DFT results

## Ca3Sb2As4 [C2/m]
r2SCAN+rVV10 results
calculated band gap: 0.0 eV